r2SCAN gives ordered B-for-Ga substitution (1 per 8 Ga sites) in gallium arsenide (#216) (neutral Ga7BAs8 cell of symmetry F-43m, in tension along [111], other stresses relaxed) (remark: on a k-mesh that may miss the band edges) a calculated energy gap E_g at 10% elongation (top of the filled states to bottom of the empty states, vanishing if the solute adds free electrons or holes) of 0.30 eV.
HSE06 on r2SCAN geometries predicts that gallium nitride (#186) (wurtzite structure, under a constant hydrostatic pressure of 4 GPa, in shear on (0001) along [1-100], other stresses relaxed, stress and strain counted from the hydrostatic state) (remark: on a coarse k-mesh that may miss the band edges) has a band-gap energy at the highest point of the r2SCAN stress–strain curve of 2.11 eV.
HSE06 on r2SCAN geometries predicts that InAs (F-43m) (in tension along [110], other stresses relaxed) (remark: on a coarse k-mesh that may miss the band edges) has a band-gap energy at the highest point of the r2SCAN stress–strain curve of 0.11 eV.
r2SCAN gives cleavage along the (10-11) plane of silica (#152) (α-quartz structure, a corrugated cut whose sides interlock by 0.76 Å, with O outermost on both sides) (remark: the electronic state may change as the cut opens; this cut was chosen for its relaxed work, and a flat one may break fewer bonds; the indices depend on the axes' setting, which may be turned 180° about c from the usual one; on a k-mesh that may miss the band edges) a calculated band gap at a rigid opening of 0.15 Å of 6.46 eV, a calculated band gap at a rigid opening of 0.3 Å of 6.08 eV, a calculated band gap at a rigid opening of 0.45 Å of 5.50 eV, a calculated band gap at a rigid opening of 0.53 Å of 5.10 eV, a calculated band gap at a rigid opening of 0.6 Å of 4.72 eV and a calculated band gap at a rigid opening of 0.8 Å of 3.53 eV.
r2SCAN predicts that magnesium oxide (#225) (in shear on (111) along [-1-12], other stresses relaxed) (remark: on a k-mesh that may miss the band edges; past the first instability in r2SCAN) has a calculated band gap at 17.5% shear strain of 4.91 eV, a calculated band gap at 21% shear strain of 4.69 eV, a calculated band gap at 24.5% shear strain of 4.48 eV, a calculated band gap at 28% shear strain of 4.29 eV, a calculated band gap at 31.5% shear strain of 4.11 eV and a calculated band gap at 35% shear strain of 3.95 eV.
r2SCAN gives ordered Y-for-Al substitution (1 per 2 Al sites) in aluminum nitride (#186) (wurtzite structure, neutral AlYN2 cell of symmetry P3m1, Y fills whole (0001) planes, in tension along [0001], other stresses relaxed) (remark: on a coarse k-mesh that may miss the band edges) an E_LUMO − E_HOMO at the r²SCAN σ_max (0 in case of carrier doping by the impurity) of 1.77 eV.
r2SCAN predicts that ordered Te-for-Si substitution (1 per 16 Si sites) in silicon (#227) (neutral Si15Te cell of symmetry F-43m, in shear on (111) along [11-2], other stresses relaxed) (remark: on a k-mesh that may miss the band edges) has a calculated band gap at 35% shear strain (highest occupied to lowest unoccupied level, zero if the dopant adds carriers) of 0.00 eV, a calculated band gap at 38.5% shear strain (highest occupied to lowest unoccupied level, zero if the dopant adds carriers) of 0.00 eV, a calculated band gap at 42% shear strain (highest occupied to lowest unoccupied level, zero if the dopant adds carriers) of 0.00 eV and a calculated band gap at 45.5% shear strain (highest occupied to lowest unoccupied level, zero if the dopant adds carriers) of 0.00 eV.
r2SCAN predicts that the (-311) twin boundary in β-Ga2O3 (remark: from thin grains and few k-points, so it can be tenths of an eV off; the two grains' band edges are offset, which narrows the gap) has a calculated Eg of 2.62 eV.